{"formula": "ordered In0.5Al0.5YN2", "sg": "P-4m2, #115", "case": "+1% uniaxial strain along [100]", "xc": "GW (G0W0 from PBE)", "calculated minimum direct energy gap [eV]": 1.470}
{"formula": "WSiAs", "sg": "P4/nmm, #129", "xc": "DFT-r2SCAN", "cell volume per atom [Å3/atom]": 15}
{"formula": "HfVO4 (hafnium vanadium oxide)", "sg": "Pc, #7", "case": "no spin", "xc": "DFT-PBEsol", "cell parameter a [angstrom]": 4.915, "unit-cell parameter b [angstrom]": 4.814, "c [angstrom]": 5.303, "ρ_calc [g/cm3]": 7.821, "mean nearest-neighbour (NN) spacing [angstrom]": 1.897}
{"formula": "tin(IV) oxide", "sg": "P3121, #152", "xc": "DFT-PBEsol", "formation enthalpy [eV atom⁻¹]": -1.4, "experiment": "SnO2 (tetragonal, P42/mnm): formation enthalpy = -580.7 kJ/mol (298 K)"}
{"formula": "MnFeNi2 intermetallic", "sg": "Pmmm, #47", "case": "+1.5% biaxial strain in the (010) plane, other dimensions held", "xc": "DFT-PBEsol", "mean nearest-neighbour (NN) spacing [angstrom]": 2.488, "d_min(Fe–first shell) [angstrom]": 2.496, "maximum distance from Fe to its first-shell neighbors [angstrom]": 2.514}
{"formula": "zinc-blende GaBi", "sg": "F-43m", "xc": "PBE+SOC", "formation enthalpy [eV atom⁻¹]": 0.0}
{"formula": "NaCdBO3", "sg": "C2/c, #15", "xc": "PBEsol+D3(BJ)", "remark": "doubtful: it includes the strain energy of another functional's geometry", "formation enthalpy [eV atom⁻¹]": -1.9}
{"formula": "Mo2Fe intermetallic", "sg": "Fmmm, #69", "case": "+1% uniaxial strain along [001]", "xc": "vdW-DF-C09", "density of states within about 0.2 eV of the Fermi energy [states/eV per atom]": 0.693, "⟨v_F⟩ [10⁵ m/s]": 5.257, "spin polarization near E_F [%]": 5.76, "maximum local spin moment [μ_B]": 2.229}